When the reaction Al(iBu)3 → Al(iBu)2* + iBu* (Al(iBu)3 = triisobutylaluminium) at a full inhibitor layer of (dimethylamino)trimethylsilane (bound by SiMe3(NMe2) → SiC5H14N* + ½ H2; 1.9 per nm²), less one molecule per cell, on clean Ru(0001) (surface cell area 1.57 nm², p = 10 Pa) is calculated with transition-state theory on rev-vdW-DF2//r2SCAN+rVV10 (remark: not checked against measurements; from a constrained structure, not a true saddle; with estimated vibrations), the log k_b (base 10, backward reaction, s⁻¹) at 250 °C is 8.7 and the log10 of the fraction of impinging molecules that react at 250 °C is 0.0.